Calculated properties

| formula | system | method | remark | result |
|---|---|---|---|---|
| (100) surface of β-ZrF<sub>4</sub> with one ZrF<sub>4</sub> unit added | ligand transfer F* + Zn(C2H5)2 → C2H5* + ZnF(C2H5), which hands C2H5 to the added Zr atom (originally bonded to 6 F), 1.54 nm² supercell | r2SCAN+rVV10 | this method missed its lab check on barriers; a lower path may exist; the product has a lower form | max_(i<j) (E<sub>j</sub> − E<sub>i</sub>) along the reaction path, including desorption 2.45 eV |
| outward diffusion of H at the Sc-terminated ScSi(010) surface | axes c < a < b, the most weakly bound atom of an adsorbed layer of 10.3 H atoms/nm² (6 per cell), with the others left on the surface, from its most stable site 2.15 to 4.3 Å deep to that up to 2.15 Å deep | rev-vdW-DF2 | not checked against measurements | ZPE-uncorrected overall barrier 0.84 eV; ZPE-corrected barrier minus uncorrected barrier 0.02 eV; prefactor of the rate constant at 300 °C 8.5e+12 s⁻¹ |
| α-Al<sub>2</sub>O<sub>3</sub>(0001) hydroxylated to 15.3 bridging OH/nm² | reaction O-H* + Sn(OMe)4 → O-Sn(OMe)3* + MeOH (first ligand exchange), cell area 1.37 nm² | RPBE//r2SCAN+rVV10 | r2SCAN+rVV10 missed its lab check on barriers; the path ends above the lowest product, and the step's own rise may be far lower | effective activation barrier E<sub>eff</sub> (maximum height of any state above any preceding state, desorption included) 0.33 eV |
| (111) surface of CaF<sub>2</sub> | ligand transfer F* + HBr → Br* + HF, which hands Br to a top Ca atom (originally bonded to 7 F), 1.52 nm² supercell | ωB97M-V//r2SCAN+rVV10 | r2SCAN+rVV10 missed its lab check on barriers; a barrierless path may exist; a higher saddle may lie on the way; a more strongly bound state lies off this path; the saddle covers only a later part of the step | max_(i<j) (E<sub>j</sub> − E<sub>i</sub>) along the reaction path, including desorption 0.33 eV |
| (100) surface of LiF | ligand transfer F* + BBr3 → Br* + BFBr2, which hands Br to a top Li atom (originally bonded to 5 F), 1.18 nm² supercell | ωB97M-V//r2SCAN+rVV10 | r2SCAN+rVV10 missed its lab check on barriers; a lower path may exist; a more strongly bound state lies off this path; the saddle may be that of another motion | max_(i<j) (E<sub>j</sub> − E<sub>i</sub>) along the reaction path, including desorption 0.50 eV |
| O diffusion into the Si/Ti-terminated Ti<sub>5</sub>Si<sub>3</sub>(0001) surface | O coverage 4.2 nm⁻² (2 per cell), least strongly bound atom, lowest-energy adsorption site → lowest-energy subsurface site (depth ≤ 2.15 Å), others stay on the surface | rev-vdW-DF2 | not checked against measurements; the saddle leads to a state with another adatom moved | ZPE-uncorrected overall barrier 1.20 eV; ZPE-corrected barrier minus uncorrected barrier -0.01 eV; prefactor of the rate constant at 300 °C 5.7e+12 s⁻¹ |
| (110) face of In<sub>0.5</sub>Ga<sub>0.5</sub>As with no preadsorbed species | etch step *Ga + *AsH2 + HBr(g) → *Ga-Br + AsH3(g) (HBr turning AsH2 into AsH3, with its Br going to Ga; once the site has reacted with 2 HBr), cell area 1.46 nm² | RPBE//r2SCAN+rVV10 | not checked against measurements; a better way to the gas may need less; a higher saddle may lie on the way; a lower path may exist; includes a rearrangement after desorption; the alloy is an ordered stand-in | ΔE<sub>overall</sub> (maximum of later-state minus earlier-state energy, incl. desorption) 0.63 eV |
| outward diffusion of oxygen at the Si/Ti-terminated C54-TiSi<sub>2</sub>(131) surface | axes a < b < c, the most weakly bound atom of an adsorbed layer of 5.4 O atoms/nm² (4 per cell), with the others left on the surface, from its most stable site up to 2.15 Å deep to that on the surface | RPBE on rescaled rev-vdW-DF2 geometries | not checked against measurements; metastable, as a structure with another adatom moved lies lower; a lower route may have been missed; the saddle leads to a state with another adatom moved | ZPE-uncorrected overall barrier 0.06 eV |